sodium ferrite (#12), Zn at the Na position, 1 in 8 by DFT-r2SCAN (remark: doubtful: the moment doesn't fit the electron count, so bands are partly filled on this k-mesh) -> net spin moment of the cell 0.884 μB, largest spin moment on one atom 4.063 μB
Al6InP5As2 (#44), Ge at the P position (site 2 of 5), 10% Ge by DFT-PBEsol (remark: doubtful) -> net spin moment of the cell 0.078 μB, largest spin moment on one atom 0.015 μB
β-Si3N4 (P63/m), Al substituting for Si, 1 in 12 by DFT-PBE (remark: doubtful: the moment doesn't fit the electron count, so bands are partly filled on this k-mesh) -> net spin moment of the cell 0.776 μB, largest spin moment on one atom 0.134 μB
AlInPAs (#160), neutral antisite In on the P sublattice, 28-atom cell by DFT-PBE (remark: doubtful) -> net spin moment of the cell 0.460 μB, largest spin moment on one atom 0.068 μB